Simulation summary

Within harmonic transition-state theory on r²SCAN+rVV10//rev-vdW-DF2, the reaction CH3CH2OH* → CH3CHOH* + H* on Mo(110) precovered with 5.3 I per nm² (1.12 nm² cell) (remark: the same calculation in rev-vdW-DF2 missed its lab check on clean surfaces' barriers; the barrier may be too high, as the path starts above the reactants' lowest state) is found to have a log10(reaction probability per collision from the gas) at 300 °C, site blocking by the layer ignored of -4.5.

Within harmonic transition-state theory on r²SCAN+rVV10//rev-vdW-DF2, HCHO* dissociation to HCO* and H* on the Ru(0001) surface with 1.9 preadsorbed EtCp ligands per nm² (1.59 nm² of surface per periodic cell) (remark: the same calculation in rev-vdW-DF2 missed its lab check on clean surfaces' barriers; any barrier to entering the layer is left out) is found to have a log10(reaction probability per collision from the gas) at 300 °C, site blocking by the layer ignored of 0.0.

HCOOH(ads) → COOH(ads) + H(ads) on Rh(211) at a Cl precoverage of 5.6 nm⁻² (1.07 nm² of surface per periodic cell) was studied in harmonic transition-state theory on optB88-vdW//rev-vdW-DF2 (remark: the same calculation in rev-vdW-DF2 missed its lab check on clean surfaces' barriers; the barrier may be too high, as the path starts above the reactants' lowest state; any barrier to entering the layer is left out), where its log10(reaction probability per collision from the gas) at 300 °C, site blocking by the layer ignored equals -4.6.

IrH(PF₃)₄(ads) → Ir(PF₃)₄(ads) + H(ads) on Ir(111) at an O precoverage of 5.0 nm⁻² (1.61 nm² of surface per periodic cell) was studied in harmonic transition-state theory on RPBE//rev-vdW-DF2 (remark: any barrier to entering the layer is left out; the saddle is mainly another motion than the bond's breaking), where its log10(reaction probability per collision from the gas) at 300 °C, site blocking by the layer ignored equals -30.0.